Simulation summary

According to vdW-DF-cx, FeIn2 (Fmmm, orthorhombic) (lattice parameters set to FeSn2 values) has a near-Fermi-level density of states (DOS, window half-width ≈ 0.4 eV) of 0.733 states/eV per atom and a largest on-site spin moment of 1.831 μ_B.
At the HISS level, Au3Cu5 (Cmmm, orthorhombic) shows a near-Fermi-level density of states (DOS, window half-width ≈ 0.4 eV) of 0.217 states/eV per atom.
According to DFT (r2SCAN), AgCa2 (I4/mcm, tetragonal) has a near-Fermi-level density of states (DOS, window half-width ≈ 0.4 eV) of 0.733 states/eV per atom.
According to TM, Au4GaMg4Sn3 (P-43m, cubic) (lattice parameters set to Mg4Au4Al3Ga values) has a near-Fermi-level density of states (DOS, window half-width ≈ 0.4 eV) of 0.310 states/eV per atom.
At the rMS-RPBEl level, Pb5S5SnTe (P3m1, trigonal) (under biaxial strain of -3% in the (11-20) plane, other dimensions fixed) shows a near-Fermi-level density of states (DOS, window half-width ≈ 0.4 eV) of 0.086 states/eV per atom.
According to DFT (r2SCAN), Cu3Au-type Pt3Sn has a near-Fermi-level density of states (DOS, window half-width ≈ 0.4 eV) of 0.316 states/eV per atom.
According to DFT (PBEsol), Ni6SbSn (P-6m2, hexagonal) has a near-Fermi-level density of states (DOS, window half-width ≈ 0.4 eV) of 0.774 states/eV per atom, a Hill shear modulus of 73.50 GPa, a Hill-averaged Young's modulus of 195.6 GPa, a frequency of the highest optical mode at Γ in the computed cell of 270.0 1/cm, a mixing energy relative to Ni3Sn and Ni3Sb in the P63/mmc structure of -4.055 meV atom⁻¹ and a Poisson's ratio (Voigt–Reuss–Hill average) of 0.330.
At the vdW-DF2 level, AuLuPd2 (C2/m, monoclinic) shows a near-Fermi-level density of states (DOS, window half-width ≈ 0.4 eV) of 0.233 states/eV per atom.
At the SOGGA level, LaCo2BSi (I4mm) shows a near-Fermi-level density of states (DOS, window half-width ≈ 0.4 eV) of 0.541 states/eV per atom.
At the TASK level, Al3AsInN2P (Pmm2, orthorhombic) shows a near-Fermi-level density of states (DOS, window half-width ≈ 0.4 eV) of 0.084 states/eV per atom.
According to DFT-LDA, MoSe8TiW2 (Pmm2, orthorhombic) (shear strain of +0.75% between the [010] and [100] directions) has a near-Fermi-level density of states (DOS, window half-width ≈ 0.4 eV) of 0.355 states/eV per atom.
At the DFT (PBEsol) level, As4Ba3Cd2Hg2 (P-3m1, trigonal) shows a near-Fermi-level density of states (DOS, window half-width ≈ 0.4 eV) of 0.384 states/eV per atom.
According to DFT (r2SCAN), Ca2Rh3Zn (R-3m, rhombohedral) has a near-Fermi-level density of states (DOS, window half-width ≈ 0.4 eV) of 0.787 states/eV per atom and a frequency of the highest optical mode at Γ in the computed cell of 256.7 1/cm.
At the r2SCAN+SOC level, CoPd3Si8 (Cmmm, orthorhombic) (lattice parameters set to CoNi3Si8 values) shows a near-Fermi-level density of states (DOS, window half-width ≈ 0.4 eV) of 0.108 states/eV per atom.
At the DFT (r2SCAN) level, LaS4Sc3 (Pm-3m, cubic) shows a near-Fermi-level density of states (DOS, window half-width ≈ 0.4 eV) of 0.623 states/eV per atom, a frequency of the highest optical mode at Γ in the computed cell of 376.2 1/cm and a mixing energy relative to ScS and LaS in the Fm-3m structure of 164.0 meV atom⁻¹.
At the r2SCAN+SOC level, CuRhScSi2 (F222, orthorhombic) shows a near-Fermi-level density of states (DOS, window half-width ≈ 0.4 eV) of 0.537 states/eV per atom.
At the DFT-LDA level, AuIrSn4 (P4/mmm, tetragonal) shows a near-Fermi-level density of states (DOS, window half-width ≈ 0.4 eV) of 0.443 states/eV per atom.
According to mBEEF, CuO (Pnma) has a near-Fermi-level density of states (DOS, window half-width ≈ 0.4 eV) of 0.564 states/eV per atom.
According to DFT-LDA, AgCo2Hf (P4/mmm, tetragonal) has a near-Fermi-level density of states (DOS, window half-width ≈ 0.4 eV) of 0.947 states/eV per atom, an electron spin polarization in an energy window around EF of -49.76 % and a largest on-site spin moment of 0.454 μ_B.
At the BEEF-vdW level, CoNiV10 (C2/m, monoclinic) shows a near-Fermi-level density of states (DOS, window half-width ≈ 0.4 eV) of 1.279 states/eV per atom.
According to TM, half-Heusler MgPtSb has a near-Fermi-level density of states (DOS, window half-width ≈ 0.4 eV) of 0.420 states/eV per atom.
At the DFT (PBEsol) level, AgKTe (P-62m, hexagonal) shows a near-Fermi-level density of states (DOS, window half-width ≈ 0.4 eV) of 0.156 states/eV per atom.
According to DFT (r2SCAN), Lu3P6YZr2 (Amm2, orthorhombic) ((010)-plane biaxial strain: +0.75%) has a near-Fermi-level density of states (DOS, window half-width ≈ 0.4 eV) of 0.257 states/eV per atom, a strain-induced change in total energy of 2.025 meV atom⁻¹ and an average in-plane stress (tensile positive) of 2.070 GPa.
According to DFT (r2SCAN), NbV3W4Zr4 (P2/m, monoclinic) has a near-Fermi-level density of states (DOS, window half-width ≈ 0.4 eV) of 1.138 states/eV per atom, a frequency of the highest optical mode at Γ in the computed cell of 305.2 1/cm and a mixing energy relative to ZrNbW and ZrVW in the Imma structure of 2.052 meV atom⁻¹.
At the hybrid DFT (HSE06) level, B2 AlRu (Pm-3m) shows a near-Fermi-level density of states (DOS, window half-width ≈ 0.4 eV) of 0.595 states/eV per atom.
According to DFT (r2SCAN), Pd3Si8Ti (Pm-3m, cubic) (lattice parameters set to NiPd3Si8 values) has a near-Fermi-level density of states (DOS, window half-width ≈ 0.4 eV) of 0.343 states/eV per atom.
At the r2SCAN+rVV10 level, BaMnCoP2 (I-4m2) (remark: doubtful: the cells may be in different spin or electronic states, so their differences needn't come from the stated change) shows a near-Fermi-level density of states (DOS, window half-width ≈ 0.4 eV) of 0.583 states/eV per atom.
According to r2SCAN+D3(BJ), TiPdZn2 (Imm2) has a near-Fermi-level density of states (DOS, window half-width ≈ 0.4 eV) of 0.451 states/eV per atom.
According to DFT (PBEsol), Ga3La4Si5 (Cm, monoclinic) (lattice parameters set to Sc4Ga3Si5 values) has a near-Fermi-level density of states (DOS, window half-width ≈ 0.4 eV) of 0.596 states/eV per atom.
According to SG4, Al2MoNi (Cmmm) has a near-Fermi-level density of states (DOS, window half-width ≈ 0.4 eV) of 0.626 states/eV per atom.
According to DFT-LDA, Hf2NbC3 (C2/m) has a near-Fermi-level density of states (DOS, window half-width ≈ 0.4 eV) of 0.259 states/eV per atom.
At the DFT (r2SCAN) level, Mg6NiPd4Pt (I4/mmm, tetragonal) ([001] axis strained by +1.6%, remaining dimensions unchanged) shows a near-Fermi-level density of states (DOS, window half-width ≈ 0.4 eV) of 0.292 states/eV per atom, a strain-induced change in total energy of 1.614 meV atom⁻¹ and an axial stress under uniaxial loading (tensile positive) of 2.089 GPa.